Task: estimate the PBEsol (partly with r2SCAN force constants) + T-matrix and Boltzmann transport result for a beryllium dopant on a silicon site in 3C-SiC (q = -2, without phonon-carrier scattering) (remark: the same calculation in r2SCAN missed its lab check on dopants that give free carriers; the defect's scattering is probably a little low; the change in the bonds probably reaches beyond the atoms calculated).
Answer: lattice thermal conductivity at 300 K (1e17 defects/cm³) 483 W/(m K), lattice thermal conductivity at 300 K (1e18 defects/cm³) 481 W/(m K), lattice thermal conductivity at 300 K (1e19 defects/cm³) 465 W/(m K), lattice thermal conductivity at 300 K (1e20 defects/cm³) 370 W/(m K) and lattice thermal conductivity at 300 K (1e21 defects/cm³) 196 W/(m K)

Q: What does r2SCAN + T-matrix and Boltzmann transport give for Ti on In's site in ZnInGaO4 (R3m) (ordered model, charge +1, no free-carrier scattering, 1e20 defects/cm³, averaged over directions) (remark: this method missed its lab check on dopants that give free carriers; the defect's scattering is probably a little low; the change in the bonds probably reaches beyond the atoms calculated; the real, disordered material conducts heat much less well)?
A: The lattice thermal conductivity at 300 K (with only the defect's force-constant change) is 22.6 W/(m K).

Q: What does r2SCAN + T-matrix and Boltzmann transport give for a ruthenium dopant on an aluminum site in 2H-AlN (1E20 defects/cc, defect charge +1, free-carrier scattering off) (remark: this method missed its lab check on dopants that give free carriers; the defect's scattering is probably a little low)?
A: The lattice thermal conductivity at 300 K (perpendicular to c) is 131 W/(m K) and the lattice thermal conductivity at 300 K (along c) is 129 W/(m K).